DFT results

formula; symmetry; system; functional; remark; energy of formation [eV/atom]; experimental value
HfScNi2Al10; I4/mmm; -; HSE06 hybrid DFT; doubtful: it includes the strain energy of another functional's geometry; -0.5; -
epsilon-Au3In; -; -; r2SCAN+SOC; doubtful: it includes the strain energy of another functional's geometry; -0.1; -
InGa2P2Sb; Cm; -; vdW-DF; doubtful: it includes the strain energy of another functional's geometry; -0.2; -
trigonal Si5 Sn3; P3m1, trigonal; -; DFT (PBEsol); -; 0.2; -
monoclinic Cs3 F6 Ir1; C2/m, monoclinic; -; r2SCAN+rVV10+SOC; doubtful: it includes the strain energy of another functional's geometry; -2.5; -
Sc3Pd2Cu; P4/mmm; -; r2SCAN+D3(BJ); -; -0.7; -
orthorhombic In1 Ti3; Pmmn, orthorhombic; -; r2SCAN+rVV10; doubtful: it includes the strain energy of another functional's geometry; -0.2; -
tetragonal Ag4 Ca3 Sr1; P4/mmm, tetragonal; -; HSE06 hybrid DFT; doubtful: it includes the strain energy of another functional's geometry; -0.2; -
tetragonal C3 Ti2 Zr1; I4/mmm, tetragonal; -; BEEF-vdW; doubtful: it includes the strain energy of another functional's geometry; -0.8; -
orthorhombic Cd2 Hg1 S2 Se1; Imm2, orthorhombic; -; HSE06 hybrid DFT; -; -0.6; -
rhombohedral S1 Sn5 Te4; R-3m, rhombohedral; -; HSE06 hybrid DFT; doubtful: it includes the strain energy of another functional's geometry; -0.3; -
monoclinic Hf2 Se8 Ta1 Ti1; P2/m, monoclinic; -; PET-OMAD-S (machine-learned potential); doubtful: it includes the strain energy of another functional's geometry; -1.1; -
trigonal Pd2 Se6 Te1; P-31m, trigonal; -; r2SCAN+D3(BJ)-ATM; doubtful: it includes the strain energy of another functional's geometry; -0.2; -
monoclinic Mo2 S5 Se5 W3; Cm, monoclinic; -; MACE-MPA-0+D3(BJ) (machine-learned potential); -; -0.8; -
monoclinic Ba5 O2 S4 Sr1; C2/m, monoclinic; -; r2SCAN meta-GGA; -; -2.5; -
Ti4Mo3; Cm; -; DFT-LDA; doubtful: it includes the strain energy of another functional's geometry; -0.1; -
Al5In3Sb4As4; Cm; -; DFT-LDA; doubtful: it includes the strain energy of another functional's geometry; -0.1; -
tetragonal C5 Hf4 Ti1; I4/m, tetragonal; -; HSE06 hybrid DFT; doubtful: it includes the strain energy of another functional's geometry; -1.0; -
cubic As4 La3 U1; Pm-3m, cubic; -; DFT (PBEsol); -; -1.2; -
α-cristobalite GeO2; P41212; -; MACE-MPA-0+D3(BJ) (machine-learned potential); -; -1.8; GeO2 (phase not stated): formation enthalpy -551 kJ/mol (298 K)
monoclinic S2 Se3 Te1 W3; Cm, monoclinic; -; r2SCAN+D3(BJ); -; -0.6; -
tetragonal Au3 Y4 Zn1; P4/mmm, tetragonal; -; r2SCAN+SOC; doubtful: it includes the strain energy of another functional's geometry; -0.8; -
monoclinic Al2 O7 Si2; P2_1/c, monoclinic; -; LAK; doubtful: it includes the strain energy of another functional's geometry; -3.2; Al2 O7 Si2 (phase not stated): formation enthalpy -767.5 kcal/mol (298 K)
hexagonal Ge1 Pb1 Pd6 Sc1; P-6, hexagonal; -; r2SCAN meta-GGA; -; -0.5; -
rhombohedral Cl2 H1 La1; R3m, rhombohedral; atomically thin sheet, 1 ML; PET-OMAD-S+D3(BJ) (machine-learned potential); -; -1.7; -
IrNiSi; F-43m; -; BLYP; doubtful: it includes the strain energy of another functional's geometry; -0.5; -
monoclinic F10 Ga2 Ge1 Pb1; C2, monoclinic; -; DFT-LDA; doubtful: it includes the strain energy of another functional's geometry; -2.6; -
monoclinic Ba1 In8 Ir2 Rh4 Sr1; P2/m, monoclinic; -; r2SCAN+SOC; doubtful: it includes the strain energy of another functional's geometry; -0.4; -
tetragonal Ag4 Ba1 Sb2; P4_2/mnm, tetragonal; -; r2SCAN+SOC; -; -0.4; -
tetragonal Ag4 Ba1 Pd2; I4/mmm, tetragonal; -; DFT-LDA; doubtful: it includes the strain energy of another functional's geometry; -0.1; -
tetragonal Ge2 Sn1; I4_1/amd, tetragonal; -; HSE06 hybrid DFT; doubtful: it includes the strain energy of another functional's geometry; 0.1; -
BeCd2SeTe2; I-4m2; -; r2SCAN+D3(BJ); doubtful: it includes the strain energy of another functional's geometry; -0.5; -